Mn(OH)Cl (space group Pnma) by r²SCAN+U+rVV10 -> electrons per atom (filled shells, Cl 3p) 5.6, band centre from the valence band top (filled shells, Cl 3p) -2.99 eV
V2RuB2 (space group Cmmm) by r2SCAN -> electrons per atom (filled shells, V 3d) 3.9, band centre from the Fermi level (filled shells, V 3d) -2.85 eV, electrons per atom (filled shells, Ru 4d) 7.2, band centre from the Fermi level (filled shells, Ru 4d) -3.32 eV, electrons per atom (filled shells, B 2p) 2.6, band centre from the Fermi level (filled shells, B 2p) -5.07 eV
Ge3Ir2Te3 (space group R-3) by r2SCAN -> electrons per atom (filled shells, Te 5s) 1.8, band centre from the valence band top (filled shells, Te 5s) -11.88 eV, electrons per atom (filled shells, Te 5p) 4.1, band centre from the valence band top (filled shells, Te 5p) -3.58 eV
half-Heusler ZrRhBi by r2SCAN -> electrons per atom (filled shells, Zr 4d) 2.9, band centre from the valence band top (filled shells, Zr 4d) -2.07 eV, electrons per atom (filled shells, Rh 4d) 8.4, band centre from the valence band top (filled shells, Rh 4d) -2.63 eV, electrons per atom (filled shells, Bi 6s) 1.6, band centre from the valence band top (filled shells, Bi 6s) -11.41 eV
Ca2GeAs2 (space group Cmc21) by r2SCAN -> electrons per atom (filled shells, Ge 4s) 1.6, band centre from the valence band top (filled shells, Ge 4s) -8.58 eV, electrons per atom (filled shells, Ge 4p) 2.7, electrons per atom (filled shells, As 4s) 1.7, band centre from the valence band top (filled shells, As 4s) -10.82 eV, electrons per atom (filled shells, As 4p) 4.3
LaGa2Al (space group Cmcm) by r2SCAN -> electrons per atom (filled shells, Ga 4p) 2.0, band centre from the Fermi level (filled shells, Ga 4p) -2.90 eV, electrons per atom (filled shells, Al 3p) 1.9, band centre from the Fermi level (filled shells, Al 3p) -3.26 eV
Tl4CdU3O12 (space group Im-3m) by r2SCAN -> electrons per atom (filled shells, U 6d) 1.8, band centre from the valence band top (filled shells, U 6d) -3.80 eV, electrons per atom (filled shells, U 5f) 2.5, band centre from the valence band top (filled shells, U 5f) -2.14 eV, electrons per atom (filled shells, O 2p) 4.6, band centre from the valence band top (filled shells, O 2p) -2.31 eV
Sc6BiSb5 (space group C2/m) by r²SCAN+rVV10 -> electrons per atom (filled shells, Sb 5s) 1.6, band centre from the Fermi level (filled shells, Sb 5s) -9.40 eV, electrons per atom (filled shells, Sb 5p) 4.0, band centre from the Fermi level (filled shells, Sb 5p) -2.56 eV